Compound & Symmetry & Case & Functional & Remark & Result \\
\hline
α-SnO & P4/nmm & Sc on Sn's site, with the pure elements as reservoirs & rev-vdW-DF2 with HSE06 band edges & an unsure finite-size correction; not checked against measurements & defect formation enthalpy with the Fermi energy at midgap -3.14 eV; ground-state defect charge for EF − EV = Eg/2 1 e \\
non-crystalline In–Ga–Zn oxide with [In]:[Ga]:[Zn] = 5:1:6 & - & Zn atom (neighbours O at 1.97, 1.98 and 2.00 Å; H at 1.66 Å; nearest metal Zn at 2.99 Å; 1.66 Å from the defect) at interstitial H (charge -1; as H on metal; nearest metals Zn at 1.7 Å, Zn at 1.7 Å, Ga at 2.8 Å, Zn at 3.0 Å and In at 3.1 Å) & HSE06 on r²SCAN geometries & such values missed their lab check; a learned potential made the glass; usually not the lowest form at this charge & ⁶⁷Zn quadrupolar coupling constant C_Q 19.1 MHz; asymmetry parameter of the nuclear quadrupole interaction 0.64 \\
Zn substituting for one Pd atom at a depth of 3.9 Å in Pd(100) & - & - & rev-vdW-DF2 & - & vertical offset of Zn above the highest atoms of the clean substrate -3.89 Å; distance of Zn from the ideal lattice position 0.00 Å; distance between Zn and the closest Pd atom 2.73 Å; net Bader charge of Zn 0.54 e; largest host-lattice atomic displacement u_max 0.04 Å \\
bilayer of α-In2Se3 (fourfold side up) on α-In2Se3 (fourfold side down) midway between AbBcA BaCcB and AbBcA CbAaC stacking & - & P = 1 GPa along the layer normal, ABC notation starting at the bottom, uppercase for anion sites & r²SCAN+rVV10 & not checked against measurements; a layer's own planes slip at some shifts, so it may keep its form only by symmetry & energy (enthalpy) relative to AbBcA BaCcB stacking 33.82 meV per unit cell; vdW gap d_vdW (atomic plane to atomic plane) 3.026 Å \\
isolated Mn⁰–Sb⁰ atom pair & - & collision treated classically, repulsive wall only, lowest state found, as a function of relative translational energy & scalar-relativistic MP2 & not checked against measurements & σm at 100 eV 4.52 Å²; σm at 300 eV 2.82 Å² \\
In2O3 in the amorphous state & - & O atom (neighbours In at 2.18 Å (which has 7 O), In at 2.18 Å (6 O), In at 2.26 Å (5 O), In at 2.28 Å (6 O)), melt-quench model no. 2, without defects, 1 eV smearing, energy calibration from the experimental ZnO peak position & LAK with a full core hole on r²SCAN geometries & not checked against measurements; a learned potential made the glass & O K-edge XANES peak height (absolute cross section, peak 1 of 2) 1.04 Mb; O K-edge XAS peak cross-section (peak 2 of 2) 0.90 Mb \\
amorphous hydrogenated silicon carbide (a-SiC:H) containing 42 at.% hydrogen (Si40C44H60 model) & - & one Kr atom, lowest-energy interstitial site of one cell, centre 2.44 Å from the nearest pristine host atom, shortest contact with the host Kr···H 2.59 Å, static configuration & r²SCAN+rVV10 & the glass is a bond-switching model & highest harmonic eigenfrequency of the guest with the glass immobilised 110 cm^-1; 2nd highest harmonic frequency of the guest (host atoms fixed) 60 cm^-1; harmonic vibrational frequency of the guest's 3rd highest mode with the glass atoms frozen 30 cm^-1 \\
amorphous indium gallium oxide with an atomic In:Ga ratio of 2:1 & - & O atom (bonded to 3 In and 1 Ga at 1.92 to 2.25 Å), no defects, quench #2 & HSE06 on r²SCAN geometries & such values missed their lab check; a learned potential made the glass & C_Q(¹⁷O) -3.10 MHz \\
germanium (100)-(2×1) surface passivated with one OH and one H per dimer, OH groups in a line on one side of the dimer row & - & reaction O-H* + BCl3 → O-BCl2* + HCl (first ligand exchange), 1.28 nm² slab cell & r²SCAN+rVV10 & - & B-O bond length of the newly formed bond in the product 1.32 Å \\
V_O with added N near the a-SiO2/a-InGaZnO4 interface & - & 1.6 Å into the a-SiO2 from interface 1 & HSE06 & one site in one model & net spin magnetic moment in charge state +1 0.00 μ_B; nearest-neighbor distance of the N atom, to O, charge state +1 1.55 Å; IAO charge of the N atom, charge state +1 -0.75 e \\
magnesium at the Σ13 (510)[001] symmetric tilt boundary of face-centered cubic Cu & - & X_Cu substitutional at the GB, distance to GB plane 1.2 Å, one X atom per 0.98 nm² & r²SCAN & this method missed its lab check & E_seg vs. substitutional solute in bulk Cu (E_seg < 0: segregation favored) -0.09 eV \\
rhombohedral ZnInGaO4 & R3m & B-for-In substitution (B_In) & r²SCAN & this charge state isn't settled & minimum B–O interatomic distance in charge state +3 1.48 Å; displacement of B from the lattice site in charge state +3 0.76 Å \\
isolated F⁰–Cr⁰ atom pair & - & unrestricted formalism, lowest electronic state obtained & scalar-relativistic r²SCAN & - & ⟨S²⟩(R = 0.125 Å) 3.75; ⟨S²⟩(R = 0.15 Å) 3.75; ⟨S²⟩(R = 0.2 Å) 0.77; ⟨S²⟩(R = 0.25 Å) 0.76; ⟨S²⟩(R = 0.3 Å) 0.76; ⟨S²⟩(R = 0.35 Å) 0.77 \\
β-Si3N4(0001) with 6.0 F and 6.0 NH per nm², after replacing 2.7 N per nm² by 3 F each & - & 1.50 nm² cell & r²SCAN+rVV10 & a rebuilt layer, which a real surface needn't reach; this coverage is unstable against its neighbours, or a lower structure was missed & VBM of the upper half of the slab vs. vacuum -7.13 eV; lowest empty level of the top half of the slab, measured from vacuum -1.60 eV \\
gaseous HfMeF & - & name: fluoro(methyl)hafnium & r²SCAN-D4//ωB97X-D3(BJ) & not checked against measurements; the spin-orbit correction may lower a closed shell slightly too much & vertical ionization energy 7.04 eV; IP_ad 6.76 eV; vertical electron affinity EA_v 0.57 eV; electron affinity E(optimized neutral) − E(optimized anion) 0.59 eV \\
zinc-blende ZnSe & F-43m & interstitial B & r²SCAN with HSE06 band edges & a lower state may be missing; such peaks were too low in GaN & luminescence band maximum for radiative capture of a hole by the defect with charge 0 0.87 eV \\
the aqueous cleavage of the Sn-O bond of Sn(OH)3-OSn(OH)2CH3 (a cluster model of a tin-oxo resist) by HF & - & 3 further explicit waters, etchant at 1 mol/L, a path on which the metal first binds the new group & LC-ωPBE-D3(BJ)/SMD//B3LYP-D4 & this method missed its lab check; rough, as its top isn't a saddle; the metal has fewer neighbors than in many solids, so may react far more easily than its film; the metal may hold too few waters; ωB97M-V's barriers on metals are below measured ones; forms with a further bridge, which can be much lower, were left out & Gibbs free energy of activation ΔG‡ at 25 °C for the greatest climb from the reactants or any previously reached minimum 36.9 kJ/mol; log10(k_Eyring/s⁻¹) per bond at 25 °C with 1 mol/L etchant 6.3 \\
one Li atom on free-standing pristine monolayer 1H-WS2 & - & - & RPBE on r²SCAN+rVV10 geometries & not checked against measurements & cross-layer diffusion barrier starting at the landing site 4.69 eV \\
a-SiO2 with a surface OH coverage of 4.1 per nm² & - & reaction O-H* + Mo(NMe2)4 → O-Mo(NMe2)3* + HNMe2 (Mo(NMe2)4 = tetrakis(dimethylamido)molybdenum) at a full inhibitor layer of (dimethylamino)trimethylsilane (bound by SiMe3(NMe2) + H* → SiC3H9* + C2H7N; 2.8 per nm²), lateral cell area: 1.45 nm² & optB88-vdW//r²SCAN+rVV10 & not checked against measurements; one patch of a glass that a learned potential made; the slab has a lower form & reaction energy with the products still adsorbed, referenced to the separated reactants 0.95 eV; ΔE_rxn (separated reactants → separated products) 0.55 eV \\
SiH2Cl2/Mo(110) & - & - & r²SCAN+rVV10//rev-vdW-DF2 & the same calculation in rev-vdW-DF2 missed its lab check on binding energies; some starts fell apart, so it may be short-lived & Gibbs adsorption energy within the harmonic approximation at 200 °C and 10 Pa -1.66 eV; Gibbs adsorption energy within the harmonic approximation at 300 °C and 10 Pa -1.41 eV; Gibbs adsorption energy within the harmonic approximation at 400 °C and 10 Pa -1.15 eV \\
gaseous SeI2 & - & name: selenium diiodide & ωB97M-V without VV10//ωB97X-D3(BJ) & - & total dipole moment 0.13 D \\
the product complex of the gas-phase ligand exchange InF3 + BH3 → InHF2 + BH2F & - & singlet & PBE0-D3(BJ)//ωB97X-D3(BJ) & not checked against measurements & enthalpy change from the free reactants at 298 K -237.2 kJ/mol \\
SiCl2I2* ⟶ SiClI2* + Cl* at the Ni-terminated (100) facet of δ-phase Ni2Si (lattice constants b < a < c) & - & - & harmonic transition-state theory on r²SCAN+rVV10//rev-vdW-DF2 & the same calculation in rev-vdW-DF2 missed its lab check on barriers; a bond is so stretched that an adsorbate may be little more than its pieces; the saddle is mainly another motion than the bond's breaking & 300 °C reverse rate constant per site at unit coverages, log10(k/s⁻¹) -5.0 \\
gas-phase reaction SnBr4 + NH3 → SnBr3(NH2) + HBr & - & - & transition-state theory on r²SCAN-D4//PBE0-D3(BJ) & not checked against measurements; the saddle lies below the separated products; the barrier from the reactants' complex may be much higher & log10 of the pseudo-first-order rate coefficient (s⁻¹) at 200 °C under 100 Pa of the co-reactant -3.4; log10 of the pseudo-first-order rate coefficient (s⁻¹) at 300 °C under 100 Pa of the co-reactant -2.2; log10 of the pseudo-first-order rate coefficient (s⁻¹) at 400 °C under 100 Pa of the co-reactant -1.4 \\